DFT results

monoclinic B1 Li1 O2 [Pc] was studied in r²SCANh, where its formation enthalpy equals -2.52 eV/atom. Experiment gives B1 Li1 O2 (P21/c) a formation enthalpy of -1032.2 kJ/mol (298.15 K).
Cs2InGaBr6 [Fm-3m] was studied in r²SCAN, where its formation enthalpy equals -1.36 eV/atom.